1. SrYMg2 [P4/mmm]: r²SCAN interband contribution to ε2 at 3 eV 7.7, interband contribution to ε2 at 5 eV 3.4
2. Au4Ca2Ba [Immm]: r²SCAN interband contribution to ε2 at 3 eV 6.4, interband contribution to ε2 at 5 eV 5.2
3. Ag3BO3 [P63/mmc]: r2SCAN+rVV10 interband contribution to ε2 at 3 eV 2.7, interband contribution to ε2 at 5 eV 2.7
4. AgRuPu2 [P4/mmm]: r²SCAN interband contribution to ε2 at 0.5 eV 59, interband contribution to ε2 at 0.75 eV 46, interband contribution to ε2 at 1 eV 43, interband contribution to ε2 at 1.25 eV 38, interband contribution to ε2 at 1.5 eV 30, interband contribution to ε2 at 2 eV 24